Calculated properties

At the r2SCAN+rVV10 level, tBuNH2 adsorbed on hydroxylated anatase TiO2(001), with 4.7 terminal OH per nm² (coverage 0.78 per nm², intact) (remark: the real surface's reconstruction is left out; at best metastable, as a reacted form is lower in r2SCAN+rVV10) shows a minimum N-Ti distance between adsorbate N and surface Ti of 2.25 angstrom and a largest-magnitude change in C-N bond length on adsorption (signed) of 0.028 angstrom.